Calculated properties

compound  space group  case  theory  remark  result
BiScS₂  C2/c  -2.4% axial strain along [010] at fixed cross-section  DFT (PBEsol)  -  electronic density of states near the Fermi level (within about 0.2 eV) 0.135 states/eV per atom; strain energy Es 3.882 meV per atom; uniaxial stress (tension positive) -2.283 GPa
InHf₄MgN₂  P-6m2  -  r2SCAN+SOC  -  electronic density of states near the Fermi level (within about 0.2 eV) 0.397 states/eV per atom
Pt  R-3m  -  HSE06 hybrid DFT  -  electronic density of states near the Fermi level (within about 0.2 eV) 1.186 states/eV per atom; ⟨vF⟩ 5.381 10⁵ m/s
NbNi3  Pmmn  -1.6% biaxial strain in the (010) plane  r2SCAN+SOC  -  electronic density of states near the Fermi level (within about 0.2 eV) 0.634 states/eV per atom; strain energy Es 8.458 meV per atom; average in-plane normal stress (+ tensile, − compressive) -6.948 GPa
Y2FeZnC  P4/mmm  +1.2% uniaxial strain along [110]  HSE12s  -  electronic density of states near the Fermi level (within about 0.2 eV) 0.390 states/eV per atom; strain energy Es 0.886 meV per atom; uniaxial stress (tension positive) 1.343 GPa
Al₃ZnBa  I-4m2  -  r2SCAN+D4+SOC  -  electronic density of states near the Fermi level (within about 0.2 eV) 0.331 states/eV per atom
InScGd₂O  P4/mmm  -  DFT (PBEsol)  not the ground state; doubtful  electronic density of states near the Fermi level (within about 0.2 eV) 0.879 states/eV per atom
NiGe₂ (nickel digermanide)  Pnnm  -  r2SCAN+rVV10  -  electronic density of states near the Fermi level (within about 0.2 eV) 0.349 states/eV per atom